{"formula": "Lu2TaNbSe8", "sg": "C2", "xc": "DFT-r2SCAN", "lowest optical phonon at the zone centre (negative if imaginary) [cm⁻¹]": 58.28}
{"formula": "B1 scandium nitride", "case": "+3% (110) biaxial strain", "xc": "optB88-vdW", "lowest optical phonon at the zone centre (negative if imaginary) [cm⁻¹]": 190.9}
{"formula": "Ga2In2NSb3", "sg": "P3m1", "case": "under +2.4% shear between [11-20] and [0001]", "xc": "DFT-r2SCAN", "lowest optical phonon at the zone centre (negative if imaginary) [cm⁻¹]": 28.54}
{"formula": "GaPt3Ba2", "sg": "Pmm2", "xc": "DFT-PBEsol", "lowest optical phonon at the zone centre (negative if imaginary) [cm⁻¹]": 44.95}
{"formula": "Ti2RuMoN4", "sg": "P-6m2", "xc": "PET-OMAD-S (machine-learned potential)", "lowest optical phonon at the zone centre (negative if imaginary) [cm⁻¹]": -186.1}
{"formula": "In2AgPSe2", "sg": "I-4m2", "xc": "PET-OMat-S (machine-learned potential)", "lowest optical phonon at the zone centre (negative if imaginary) [cm⁻¹]": 36.59, "mean lattice thermal conductivity at 300 K [W/(m K)]": 2.045, "lattice thermal conductivity across the c axis at 300 K [W/(m K)]": 2.434, "lattice thermal conductivity along the c axis at 300 K [W/(m K)]": 1.268, "mean lattice thermal conductivity at 300 K with a single isotope of each element [W/(m K)]": 2.054}
{"formula": "LiZr5", "sg": "P4/mmm", "xc": "DFT-r2SCAN", "lowest optical phonon at the zone centre (negative if imaginary) [cm⁻¹]": 55.30}
{"formula": "Hf2GeN", "sg": "P6_3/mmc", "xc": "DFT-r2SCAN", "lowest optical phonon at the zone centre (negative if imaginary) [cm⁻¹]": 64.41}
{"formula": "VCu2KO4", "sg": "I-42m", "xc": "DFT-PBEsol", "lowest optical phonon at the zone centre (negative if imaginary) [cm⁻¹]": 35.42}
{"formula": "antifluorite Li2Te", "sg": "Fm-3m", "case": "-0.5% biaxial strain in the (001) plane", "xc": "LC-ωPBE", "lowest optical phonon at the zone centre (negative if imaginary) [cm⁻¹]": 272.0}
{"formula": "ordered Mg0.4Cd0.6S", "sg": "Imm2", "case": "+1% (100) biaxial strain", "xc": "DFT-r2SCAN", "lowest optical phonon at the zone centre (negative if imaginary) [cm⁻¹]": 43.45, "mean electronic relative permittivity": 4.695, "long-wavelength refractive index (mean over directions)": 2.167}
{"formula": "SnLi2K2Se4", "sg": "C2/m", "xc": "DFT-HSE06", "lowest optical phonon at the zone centre (negative if imaginary) [cm⁻¹]": 65.95}
{"formula": "ZnCuBa2", "sg": "R3m", "xc": "DFT-PBEsol", "lowest optical phonon at the zone centre (negative if imaginary) [cm⁻¹]": 45.00, "resistivity from phonons at 300 K (in the basal plane) [μΩ cm]": 30.77, "resistivity from phonons at 300 K (along c) [μΩ cm]": 48.43, "electron-phonon coupling constant λ": 0.404, "electrons' mean free path at 300 K [nm]": 5.779}
{"formula": "LuBa2PO6", "sg": "Fm-3m", "case": "+1.6% biaxial strain in (001), no Poisson relaxation", "xc": "DFT-PBEsol", "lowest optical phonon at the zone centre (negative if imaginary) [cm⁻¹]": 127.6, "mean electronic relative permittivity": 4.537, "long-wavelength refractive index (mean over directions)": 2.130, "birefringence (extraordinary less ordinary index)": -0.002}
{"formula": "Co2RuFeZr2Sc2", "sg": "I4mm", "case": "+1.2% (001) biaxial strain", "xc": "DFT-r2SCAN", "lowest optical phonon at the zone centre (negative if imaginary) [cm⁻¹]": 116.1}
{"formula": "Al2In3P3As2", "sg": "R3m", "case": "1.5 GPa", "xc": "PET-OMat-S (machine-learned potential)", "lowest optical phonon at the zone centre (negative if imaginary) [cm⁻¹]": 36.68}